Computed values

- a-S₇₆Se₁₄Si₁₀: r²SCAN with HSE06's shift (remark: a learned potential made the glass) refractive index at 1550 nm 2.062
- a-Ge₃₇Se₁₃Te₅₀: r²SCAN with HSE06's shift (remark: a learned potential made the glass; this method failed a lab check: Tauc gap, between like materials) calculated Tauc gap 0.483 eV
- a-Ti₀.₆Nb₀.₄O₂.₂: r²SCAN (remark: a learned potential made the glass) static dielectric constant 28.1
- non-crystalline ZnO-GeO2-WO3-In2O3 (molar ratio 46.2:30.8:20.5:2.6): r²SCAN+rVV10 (remark: a learned potential made the glass) density 5.530 g/cm³, Young's modulus 66.8 GPa, mean coordination of the cations 4.57, mean bond length 1.908 Å, formation energy -1.84 eV/atom